Calculated properties

| Compound | Space group | System | measured | Functional | Remark | Result |
|---|---|---|---|---|---|---|
| CaCuP | P63/mmc, no. 194 | - | - | DFT-PBEsol | without LO-TO splitting | highest phonon wavenumber at q = 0 (without LO–TO splitting) 311 cm⁻¹ |
| ZrS3 | P21/m, no. 11 | - | smallest direct gap 2.57 eV (ZrSe3 type, single crystal, E perpendicular to b, optical absorption) | B1WC | - | calculated min. direct gap 2.127 eV |
| MgNbPt2 | P4/mmm, no. 123 | - | - | DFT-HSE06 | - | lowest ω_opt(Γ) (< 0 if imaginary) 90.41 cm⁻¹ |
| AgCd2InS4 | I-42m, no. 121 | - | - | DFT-PBEsol | - | calculated min. direct gap 0.575 eV |
| Hf2Nb3N4 | P-3m1, no. 164 | - | - | r2SCAN+SOC | - | atomic volume 12.1 Å³/atom |
| AgAlSnS4 | I-4, no. 82 | under biaxial strain of +1.6% in the (001) plane | - | DFT-PBEsol | without LO-TO splitting | highest phonon wavenumber at q = 0 (without LO–TO splitting) 442 cm⁻¹ |
| Hf3MnO | Pm-3m | - | - | MACE-MPA-0 (machine-learned potential) | - | G_VRH 63.59 GPa; isotropic Young's modulus in the Voigt–Reuss–Hill (VRH) scheme 165.6 GPa; elastic stiffness c11 211.5 GPa; elastic stiffness c12 103.4 GPa; elastic stiffness c44 70.87 GPa; Voigt-Reuss-Hill Poisson ratio ν_VRH 0.302 |
| ordered Ba0.5Ca0.5 | P63/mmc, no. 194 | - | - | MS-B86bl | - | mean density of states in a window of roughly ±0.2 eV centred on EF 1.304 states/eV per atom; Fermi-surface average of vF 2.501 10⁵ m/s |
| Ba2MgH6 | P-3m1, no. 164 | - | - | OFR2 | - | atomic volume 13.5 Å³/atom |
| Li2Ca2SbBi | P-6m2, no. 187 | - | - | SevenNet-l3i5 (machine-learned potential) | - | elastic stiffness c44 19.44 GPa; Voigt-Reuss-Hill Poisson ratio ν_VRH 0.278; longitudinal sound speed in the polycrystalline material 3.549 km/s; polycrystalline shear wave velocity 1.967 km/s; elastic-constant Debye temperature TD 221.5 K |
| VFe2Ni9 | Immm, no. 71 | - | - | DFT-PBEsol | - | atomic volume 10.6 Å³/atom |
| Pb3MgSe4 | P4/mmm | - | - | DFT-PBEsol | without LO-TO splitting | highest phonon wavenumber at q = 0 (without LO–TO splitting) 217 cm⁻¹ |